compound & system & functional & remark & result \\
\hline
non-crystalline Ga-Zn oxide of metal composition Ga:Zn = 1:2 & Zn atom (bonded to 4 O at 1.92 to 2.09 Å), defect-free, quenched sample 6 & HSE06 on r2SCAN geometries & such values missed their lab check; a learned potential made the glass & ⁶⁷Zn quadrupolar coupling constant C_Q 35.3 MHz \\
amorphous Ga-Zn oxide (Ga:Zn = 1:5) & Zn atom (bonded to 3 O; to 4 O without the defect; 2.42 Å from the defect) at an O vacancy holding one H (charge +1; as H on metal; the missing O was bonded to 1 Ga and 2 Zn; nearest metals Ga at 1.8 Å, Zn at 1.9 Å, Zn at 2.4 Å, Zn at 3.3 Å and Zn at 3.6 Å) & r²SCAN & such values missed their lab check; a learned potential made the glass & ⁶⁷Zn quadrupolar coupling constant C_Q -58.7 MHz; EFG asymmetry parameter η 0.26 \\
In-Ga-Zn oxide (amorphous, 1:3:6 metal atomic ratio) & Zn atom (bonded to 4 O; 2.89 Å from the defect) at interstitial H (charge +1; as a hydroxyl; nearest metals Zn at 2.3 Å, Zn at 2.4 Å, Zn at 2.8 Å, Zn at 2.9 Å and In at 2.9 Å) & LAK on r2SCAN geometries & such values missed their lab check; a learned potential made the glass & ⁶⁷Zn quadrupolar coupling constant C_Q -20.9 MHz \\
non-crystalline In-Zn oxide of metal composition In:Zn = 1:2 & Zn atom (bonded to 3 O and 1 H; to 4 O without the defect; 1.77 Å from the defect) at an O vacancy with one H 2.9 Å away (charge -1; as H on metal; the missing O was bonded to 4 Zn; the metals nearest to the vacant site are Zn at 1.5 Å, Zn at 1.6 Å, Zn at 1.8 Å, Zn at 2.3 Å and Zn at 3.2 Å) & LAK on r2SCAN geometries & such values missed their lab check; a learned potential made the glass; it may ionize in a larger cell; metals trap two of the electrons, and in HSE06 such forms are almost never as stable as charge +1 & ⁶⁷Zn quadrupolar coupling constant C_Q 12.3 MHz \\
non-crystalline Ga-Zn oxide of metal composition Ga:Zn = 1:1 & Zn atom (bonded to 4 O; 3.42 Å from the defect) at interstitial H (charge -1; as H on metal; nearest metals Zn at 1.7 Å, Ga at 1.8 Å, Zn at 3.1 Å, Zn at 3.2 Å and Ga at 3.2 Å) & r²SCAN & such values missed their lab check; a learned potential made the glass; usually not the lowest form at this charge & ⁶⁷Zn quadrupolar coupling constant C_Q 23.6 MHz; EFG asymmetry parameter η 0.60 \\
non-crystalline In-Zn oxide of metal composition In:Zn = 1:5 & Zn atom (bonded to 4 O; 3.12 Å from the defect) at interstitial H (charge -1; as a hydroxyl; nearest metals Zn at 2.4 Å, Zn at 2.4 Å, Zn at 2.5 Å, Zn at 2.6 Å and Zn at 2.6 Å) & r²SCAN & such values missed their lab check; a learned potential made the glass; it may ionize in a larger cell; metals trap two of the electrons, and in HSE06 such forms are almost never as stable as charge +1; includes a lasting rearrangement of the glass & ⁶⁷Zn quadrupolar coupling constant C_Q -13.2 MHz; EFG asymmetry parameter η 0.50 \\
non-crystalline Ga-Zn oxide of metal composition Ga:Zn = 2:1 & Zn atom (bonded to 4 O at 1.90 to 2.06 Å), defect-free, quenched sample 8 & r²SCAN & such values missed their lab check; a learned potential made the glass; the sign means little, as η is near 1 & ⁶⁷Zn quadrupolar coupling constant C_Q -14.2 MHz; EFG asymmetry parameter η 0.92 \\
amorphous In-Ga-Zn oxide (In:Ga:Zn = 2:1:3) & Zn atom (bonded to 4 O; 3.66 Å from the defect) at an O vacancy holding one H (charge +1; as H on metal; the missing O was bonded to 3 In and 1 Zn; nearest metals In at 2.0 Å, Zn at 2.3 Å, In at 2.4 Å, In at 2.5 Å and Zn at 2.8 Å) & r²SCAN & such values missed their lab check; a learned potential made the glass & ⁶⁷Zn quadrupolar coupling constant C_Q -17.8 MHz; EFG asymmetry parameter η 0.85 \\
In-Ga-Zn oxide (amorphous, 5:1:6 metal atomic ratio) & Zn atom (bonded to 4 O at 1.91 to 2.03 Å), defect-free, quenched sample 6 & HSE06 on r2SCAN geometries & such values missed their lab check; a learned potential made the glass & ⁶⁷Zn quadrupolar coupling constant C_Q 30.7 MHz \\
non-crystalline In-Zn oxide of metal composition In:Zn = 1:3 & Zn atom (bonded to 4 O; 3.32 Å from the defect) at interstitial H (charge +1; as a hydroxyl; nearest metals Zn at 2.4 Å, Zn at 2.5 Å, Zn at 2.7 Å, In at 2.8 Å and Zn at 3.0 Å) & LAK on r2SCAN geometries & such values missed their lab check; a learned potential made the glass & ⁶⁷Zn quadrupolar coupling constant C_Q -11.8 MHz \\
amorphous InGaZnO₄ with a low mass density of 5.24 g cm⁻³ & Zn atom (bonded to 3 O; 2.48 Å from the defect) at interstitial H (charge +1; as a hydroxyl; nearest metals Zn at 2.5 Å, Zn at 2.6 Å, Ga at 3.3 Å, Zn at 3.4 Å and In at 3.4 Å) & r²SCAN & such values missed their lab check; a learned potential made the glass; includes a lasting rearrangement of the glass & ⁶⁷Zn quadrupolar coupling constant C_Q 55.3 MHz; EFG asymmetry parameter η 0.31 \\
In-Ga-Zn oxide (amorphous, 1:1:4 metal atomic ratio) & Zn atom (bonded to 4 O; 3.32 Å from the defect) at an O vacancy holding one H (charge -1; as H on metal; the missing O was bonded to 1 Ga and 2 Zn; nearest metals Ga at 1.6 Å, Zn at 1.7 Å, Zn at 2.3 Å, Zn at 3.1 Å and Zn at 3.2 Å) & HSE06 on r2SCAN geometries & such values missed their lab check; a learned potential made the glass; metals trap two of the electrons, and in HSE06 such forms are almost never as stable as charge +1; the sign means little, as η is near 1 & ⁶⁷Zn quadrupolar coupling constant C_Q 11.8 MHz \\